DFT results

## aqueous [WO2F(OH)3]³⁻ ion, distorted octahedral, S = 1/2
B3LYP-D4/C-PCM with no outer waters results
W–F bond distance: 2.135 Å
shortest W–oxo bond length: 1.794 Å
longest W–oxo bond length: 1.852 Å
length of the shortest W–OH bond: 2.082 Å
longest W–OH bond: 2.172 Å